Simulation summary

When an O atom (bonded to 2 In and 1 Zn; 2.48 Å from the defect) at an O vacancy holding two H (charge +2; as one H on metal and a hydroxyl; the missing O was bonded to 2 In and 1 Ga; nearest metals Ga at 1.8 Å, In at 2.1 Å, In at 3.0 Å, Ga at 3.7 Å and Ga at 3.7 Å) in amorphous InGaZnO4 (a-InGaZnO4) is calculated with HSE06 on r²SCAN geometries (remark: such values missed their lab check; a learned potential made the glass), the ¹⁷O quadrupole coupling constant (C_Q) is 4.14 MHz.